Computed values

| Crystal | Space group | System | Method | Remark | Result | experiment |
|---|---|---|---|---|---|---|
| CoCuNi | No. 107 | - | r2SCAN | - | net magnetic moment μ 0.82 Bohr magnetons per atom | - |
| cesium hexafluorozirconate (Cs₂ZrF₆) | No. 164 | (10-10) facet, 10.7 Å thick | LDA | - | ionization potential 7.62 eV | - |
| AlBP₂ | - | substitutional silicon on the aluminum site in a sheet, 1/8 substitution | PBE | - | net spin magnetization integrated over the cell 1 μ_B; maximum spin magnetic moment on a single atom 0.279 μ_B | - |
| CoMoSi(110) | No. 216 | 5.8 Å thick | RPBE | - | E_vac − EF 4.37 eV | - |
| magnesium oxide (MgO) | - | (001) facet, 8.5 Å thick | GLLB-SC | - | computed Eg (direct) 7.590 eV | bulk MgO (rock-salt, Fm-3m): band gap = 7.8 eV (approximate) |
| Se₃TaTe₅V | No. 1 | - | PBEsol | doubtful: it includes the strain energy of another functional's geometry | E_form -0.32 eV per atom | - |
| ThSb | - | (001) film, about 13 Å thick, with Bi for the outermost Sb | r2SCAN+rVV10 | - | average DOS within approximately ±0.2 eV of the Fermi level 0.636 states/eV per atom | - |
| Br₆GeZn | No. 146 | two-dimensional (2D) nanosheet, 3-layer stack | PBE+D3(BJ) | - | cleavage energy Ecl 0.21 J m⁻² | - |